DFT results

Formula & Space group & Case & Theory & Remark & Spin-up minus spin-down electron count in the atom's Voronoi cell [electrons] \\
\hline
β-Si3N4 & P63/m & C on Si's site next to C on Si's site, charge +1, spin 1/2, about Cs symmetry, nucleus: Si with 4 N at 1.72 to 1.76 Å, 3.11 Å from the atom with the most spin, mean of 2 alike & PBEsol on HSE06 geometries & - & 0.001 \\
baddeleyite-type hafnium(IV) oxide & - & nickel interstitial ($\mathrm{Ni_{i}}$), charge +3, spin 1/2, about C1 symmetry, nucleus: Ni with 4 O at 1.83 Å and 2 Hf at 2.56 to 2.61 Å, part of the defect and with the most spin & r2SCAN on HSE06 geometries & - & 0.853 \\
elemental silicon & - & osmium interstitial ($\mathrm{Os_{i}}$), charge 0, spin 1, about Td symmetry, nucleus: Si with 4 Si at 2.35 to 2.39 Å and 1 Os at 2.71 Å, 2.71 Å from the atom with the most spin, mean of 6 alike & PBEsol on HSE06 geometries & - & 0.025 \\
4H-SiC & P63mc & interstitial Ti, 4H polytype, charge 0, spin 1, about Cs symmetry, nucleus: C with 4 Si at 1.83 to 1.98 Å and 1 Ti at 2.13 Å, 2.13 Å from the atom with the most spin & r2SCAN on HSE06 geometries & the ground state is unsure & 0.121 \\
α-quartz silicon(IV) oxide & - & carbon–tin defect pair (CO–SnSi), charge +1, spin 1/2, about C1 symmetry, nucleus: C with 2 O at 1.36 to 1.42 Å and 1 Si at 1.97 Å, part of the defect and with the most spin & r2SCAN on HSE06 geometries & this charge is never the stable one & 0.723 \\
monoclinic ordered Hf$_{0.5}$Zr$_{0.5}$O$_2$ & Pc & carbon dopant on an oxygen site (CO), polar orthorhombic phase, Hf and Zr in alternate (001) planes, charge +3, spin 1/2, on the O site with 2 Hf and 2 Zr at a mean 2.19 Å, about C1 symmetry, nucleus: Hf with 7 O at 2.04 to 2.27 Å, 4.8 Å from the atom with the most spin & PBEsol on HSE06 geometries & - & 0.005 \\